Calculated properties

At the LDA level, a SrTiO3–SrHfO3 perovskite superlattice with (111) orientation (1 and 3 cation planes in turn, stress-free) (remark: not checked against measurements) shows a formation energy relative to 0.25 perovskite SrTiO3 + 0.75 perovskite SrHfO3 of 56.9 meV per formula unit.